InGaZnO4 (IGZO) [P2/m, no. 10], antisite Zn on the Ga sublattice complexed with a Li-for-Zn substitution, Ga and Zn ordered in rows, charge -1, spin 1/2, about C1 symmetry, nucleus: O with 1 Li at 1.95 Å and 3 In at 2.12 to 2.14 Å, 2.81 Å from the atom with the most spin / HSE06 / isotropic ¹⁷O hyperfine coupling a -7.70 MHz / axial ¹⁷O hyperfine coupling b (A∥ = a + 2b) -5.37 MHz / quadrupole coupling eQVzz/h of ¹⁷O 2.83 MHz / field-gradient asymmetry η 0.16 / net spin on the atom (in its Voronoi cell) 0.029 electrons / net s spin on the atom (in its PAW sphere) 0.001 electrons
cubic yttrium oxide, Al-for-Y substitution, charge +2, spin 1, on the Y site with 6 O at a mean 2.28 Å, about C2 symmetry, nucleus: O with 3 Y at 2.24 to 2.34 Å, with the most spin, mean of 2 alike / PBEsol on HSE06 geometries / isotropic ¹⁷O hyperfine coupling a -10.4 MHz / axial ¹⁷O hyperfine coupling b (A∥ = a + 2b) -42.0 MHz / quadrupole coupling eQVzz/h of ¹⁷O -9.61 MHz / net spin on the atom (in its Voronoi cell) 0.573 electrons
hydroxylated m-ZrO2(001) with 7.5 bridging OH per nm², reaction O-Zr(NMe2)3* + H2O → O-Zr(NMe2)2(OH)* + HNMe2 (co-reactant's ligand exchange; following O-H* + Zr(NMe2)4 → O-Zr(NMe2)3* + HNMe2; the grafted Zr is bonded to two O and one OH of the surface), cell area 1.07 nm² / transition-state theory on HSE06-D3(BJ)//r2SCAN+rVV10 (remark: r2SCAN+rVV10 missed its lab check on barriers; a higher saddle may lie on the way; a lower path may exist; the barrier may be largely the molecule's release from another site) / log10 of the rate constant of crossing the barrier in s⁻¹ (from the adsorbed state, 300 °C) 7.1 / log10 of the rate constant of crossing the barrier in s⁻¹ (from the adsorbed state, 400 °C) 7.9
monoclinic HfO2(010) between Mo(110) electrodes with 5.6 more O per nm², O atom (bonded to 1 Hf at 1.97 Å and 2 Mo at 2.03 to 2.09 Å; 3.4 Å from the defect's centre; 1.3 Å outside the electrode's outer plane) at Y on Hf's site (3.0 Å into the monoclinic HfO2(010) from the electrode's outer plane) in a stack / LAK ΔSCF on r2SCAN geometries (remark: atoms' shifts narrowly missed their lab check; one small model of the interface; atoms move off their sites) / core-level O 1s binding-energy shift (relative to the same atom without the defect) 0.39 eV
AlN (aluminum nitride), Mg-for-Al substitution complexed with a B-for-Al substitution, charge +1, spin 1, about Cs symmetry, nucleus: N with 3 Al at 1.91 Å and 1 Mg at 2.35 Å, 5.21 Å from the atom with the most spin / DD-PBE0 on HSE06 geometries / isotropic ¹⁴N hyperfine coupling a 8.09 MHz / axial ¹⁴N hyperfine coupling b (A∥ = a + 2b) 15.8 MHz / quadrupole coupling eQVzz/h of ¹⁴N 5.42 MHz / net spin on the atom (in its Voronoi cell) 0.677 electrons
reaction Zr(CH3O)(MeCp)2(CH3)* → Zr(cyclo[C(CH2)CHCHCHCH])(CH3O)(MeCp)(CH3)* + H* on Al-terminated D023-ZrAl3(110) / rev-vdW-DF2 / C-H distance in the transition state (breaking bond) 1.64 Å / magnitude of the transition state's imaginary frequency (rigid slab) 1318 cm-1 / net Bader charge on the adsorbate in the transition state -1.03 e / zero-point correction to the forward barrier -0.19 eV
unpassivated (10-10) face of wurtzite ZnO, ordered monolayer of the thiol C6H5F9S (R-SH → RS* + H*, R = 1H,1H,2H,2H-perfluorohexyl, H* on a surface anion), 1-molecule cell, 1.99 molecules/nm² / rev-vdW-DF2 (remark: not checked against measurements) / reaction energy per molecule (from the uncoated surface and the gas, negative if favourable) -2.47 eV / reaction energy per area (from the uncoated surface and the gas, negative if favourable) -4.9 eV/nm²
elementary step RhCl(PF3)2* → RhCl(PF3)* + PF3* on Rh(111) at an Al precoverage of 11.4 nm⁻², supercell area of 1.57 nm² / optB88-vdW//rev-vdW-DF2 (remark: the same calculation in rev-vdW-DF2 missed its lab check on clean surfaces' barriers; the surface itself rearranges; counts from the reactant's rearranged layer; the top may be too high, as its layer is in a higher form than the reactant's; the search may have missed a lower arrangement of the layer; the clean surface's value is doubtful) / energy of the transition state less that on the clean surface, both relative to the gas -0.23 eV
amorphous In-Zn mixed oxide with a molar In-to-Zn ratio of 2:1, O atom (neighbours In at 2.08 Å (which has 6 O), In at 2.10 Å (5 O), In at 2.23 Å (3 O); 2.43 Å from the defect) at an O vacancy with one H 3.1 Å away (charge -1; as H on metal; the missing O was bonded to 3 In; the metals nearest to the vacant site are In at 1.5 Å, In at 2.1 Å, In at 2.4 Å, Zn at 2.4 Å and In at 3.6 Å) / r²SCAN (remark: not checked against measurements; a learned potential made the glass; it may ionize in a larger cell; metals trap two of the electrons, and in HSE06 such forms are almost never as stable as charge +1; includes a lasting rearrangement of the glass; without the cell's charged background, about 0.2 eV higher per unit of positive charge; with the core hole its sign may differ) / initial-state O 1s binding-energy shift (relative to its element's mean in the defect-free film) -0.43 eV / initial-state O 1s binding-energy shift (relative to the same atom without the defect) -0.54 eV
gas-phase dissociative ionization e⁻ + Zr(NMe2)(OH)2 → Zr(OH)2 + NMe2⁺ (rearranged) + 2 e⁻ / B2GP-PLYP-D3(BJ)//ωB97X-D3(BJ) (remark: not checked against measurements; a ground state's spin is unsure) / thermochemical threshold energy at 0 K 9.87 eV
Al(C2H5)Cl2 adsorbed on the Al-terminated NiAl(100) surface / rev-vdW-DF2 (remark: this method missed its lab check on binding energies) / harmonic free energy of adsorption at 10 Pa (200 °C) -1.26 eV / harmonic free energy of adsorption at 10 Pa (300 °C) -0.99 eV / harmonic free energy of adsorption at 10 Pa (400 °C) -0.72 eV
GaN (gallium nitride), F-for-N substitution complexed with a Cd-for-Ga substitution, charge 0, spin 1/2, about C1 symmetry, nucleus: F with 2 Ga at 1.96 Å and 1 Cd at 2.36 Å, part of the defect, 2.48 Å from the atom with the most spin / HSE06 (remark: this charge is never the stable one) / net spin on the atom (in its Voronoi cell) 0.125 electrons / net s spin on the atom (in its PAW sphere) 0.015 electrons / net p spin on the atom (in its PAW sphere) 0.031 electrons
OH-functionalized amorphous SiO2 (4.1 groups/nm²), reaction O-H* + Si2Cl6 → O-SiCl3* + SiHCl3 (first ligand exchange; SiCl3 = trichlorosilyl), cell area 1.45 nm² / r2SCAN+rVV10 (remark: one patch of a glass that a learned potential made) / length of the new Si-O bond in the product 1.61 Å
second transition state in the aqueous oxidation of the Si-Si bond of SiF3-SiH2CH3 (a cluster model of carbon-doped silicon) by peracetic acid, 3 further explicit waters, etchant at 1 mol/L, multistep oxidation; at this point: Si-O forms, Si-Si breaks, O-O breaks and H transfer / ωB97M-V/SMD//B3LYP-D4 / Si-Si Wiberg bond order (bond to the leaving group) 0.69 / intrinsic atomic orbital charge on the central Si 1.71 e / intrinsic atomic orbital charge on the leaving Si 0.59 e
Co monomer on Al(111) with a quarter of the first-layer atoms replaced by Ga / transition-state theory on PBEsol with r2SCAN+rVV10's prefactor (remark: not checked against measurements; a lower route may have been missed; the adatom is metastable, as it's lower once it enters or rearranges the surface; functionals disagree on its spin; the added element's arrangement is assumed; the prefactor is assumed, and may be tenfold off) / rate per path of exchange with a surface atom (25 °C) 9.4e+08 s⁻¹ / rate per path of exchange with a surface atom (100 °C) 5e+09 s⁻¹ / rate per path of exchange with a surface atom (250 °C) 3.3e+10 s⁻¹ / rate per path of exchange with a surface atom (400 °C) 9.6e+10 s⁻¹
amorphous In-Ga mixed oxide with a molar In-to-Ga ratio of 1:5, In atom (neighbours O at 2.14, 2.17, 2.24, 2.25 and 2.40 Å; H at 1.72 Å; nearest metal Ga at 3.11 Å; 1.72 Å from the defect) at interstitial H (charge -1; as H on metal; nearest metals In at 1.7 Å, Ga at 2.3 Å, Ga at 2.7 Å, Ga at 2.9 Å and Ga at 3.0 Å) / LAK on r2SCAN geometries (remark: such values missed their lab check, which had only other elements; a learned potential made the glass; usually not the lowest form at this charge; includes a lasting rearrangement of the glass) / quadrupole coupling C_Q of ¹¹⁵In -405 MHz / field-gradient asymmetry η 0.67